DFT results

SiHF$_2$* on Mo(111) | rev-vdW-DF2 | net Bader charge on the adsorbate -0.85 e | work function change on adsorption (one adsorbate per 1.2 nm²) 0.24 eV | highest harmonic wavenumber of the adsorbate 1425 cm-1